Simulation summary

- Mg$_3$GeO$_5$ (P2$_1$/m): r²SCAN crystallographic density D$_x$ 4.15 g cm⁻³, ΔE vs. competing phases 1 meV/atom, cohesive energy E$_c$ 5.24 eV atom⁻¹
- ZnAl3O5 (P-1): r²SCAN crystallographic density D$_x$ 4.46 g cm⁻³, ΔE vs. competing phases 86 meV/atom, cohesive energy E$_c$ 5.82 eV atom⁻¹, DOS at E$_F$ 0.02 per eV per atom
- Sr2FeRuO6 (P1): r²SCAN crystallographic density D$_x$ 5.91 g cm⁻³, ΔE vs. competing phases -39 meV/atom
- Sc$_2$RhIr$_{11}$Sn$_2$B$_2$ (P4/mmm): r²SCAN crystallographic density D$_x$ 16.41 g cm⁻³, ΔE vs. competing phases 22 meV/atom, cohesive energy E$_c$ 6.67 eV atom⁻¹, DOS at E$_F$ 0.34 per eV per atom
- CaAlSbO$_4$ (P2$_1$/c): r²SCAN crystallographic density D$_x$ 4.15 g cm⁻³, cohesive energy E$_c$ 5.39 eV atom⁻¹
- HfPt$_4$Al (Amm2): r²SCAN crystallographic density D$_x$ 17.42 g cm⁻³, ΔE vs. competing phases 122 meV/atom, cohesive energy E$_c$ 6.47 eV atom⁻¹, DOS at E$_F$ 0.13 per eV per atom
- FeRe$_3$O$_{12}$ (P6$_3$/m): r2SCAN+U crystallographic density D$_x$ 4.08 g cm⁻³, ΔE vs. competing phases 18 meV/atom
- Pd$_7$In$_5$ (P2/m): r²SCAN crystallographic density D$_x$ 10.73 g cm⁻³, ΔE vs. competing phases 28 meV/atom, cohesive energy E$_c$ 3.95 eV atom⁻¹, DOS at E$_F$ 0.37 per eV per atom
- FeN (iron mononitride) (P4$_2$/mnm): r²SCAN crystallographic density D$_x$ 5.01 g cm⁻³, ΔE vs. competing phases 59 meV/atom, cohesive energy E$_c$ 4.82 eV atom⁻¹
- SrTeF$_6$ (P4/nmm): r²SCAN crystallographic density D$_x$ 4.50 g cm⁻³, ΔE vs. competing phases 75 meV/atom, cohesive energy E$_c$ 4.10 eV atom⁻¹
- NaLiS (Pnma): r2SCAN+rVV10 crystallographic density D$_x$ 2.04 g cm⁻³, ΔE vs. competing phases -15 meV/atom, cohesive energy E$_c$ 3.35 eV atom⁻¹
- MnCo$_4$Si$_3$ (P4/mmm): r²SCAN crystallographic density D$_x$ 7.26 g cm⁻³, ΔE vs. competing phases 29 meV/atom, cohesive energy E$_c$ 4.97 eV atom⁻¹, DOS at E$_F$ 0.20 per eV per atom